| Crystal | System | Theory | Remark | Result |
|---|---|---|---|---|
| reaction Ru(Me-amd)2(CO)2* → Ru(CH3NC(CH3)NCH2)(Me-amd)(CO)2* + H* on Ru(10-11) | Me-amd: N,N'-dimethylacetamidinate | optB88-vdW//rev-vdW-DF2 | this method puts whole depositions too far uphill | reaction energy (each species adsorbed separately) -0.41 eV |
| CH3CH2OH* dissociation to CH3CHOH* + H* on CH2CHCHCH2/Mo(110) with 1.8 CH2CHCHCH2 species/nm² | A = 1.12 nm² | r²SCAN+rVV10//rev-vdW-DF2 | not checked against measurements | reaction energy (each species adsorbed separately) -0.57 eV |
| bare W(110) | reaction MoOCl4 → MoOCl3* + Cl* at a full inhibitor layer of pyridine (bound by pyridine → C5H4N* + ½ H2; 4.7 per nm²), 1.48 nm² cell | r²SCAN+rVV10 | not checked against measurements; the inhibitors move aside, over an unknown barrier | reaction energy (from the separated reactants to the adsorbed products) -1.53 eV |
| methylated amorphous SiO2 (a model of SiOCH), with 2.8 Si-CH3 and 1.4 OH per nm² | reaction O-H* + IiPr → O* and (IiPr·H)* (IiPr = 1,3-diisopropylimidazol-2-ylidene), 1.45 nm² cell | ωB97M-V//r²SCAN+rVV10 | not checked against measurements; one patch of a glass that a learned potential made; the slab may have a lower form | reaction energy (from the separated reactants to the adsorbed products) -1.56 eV |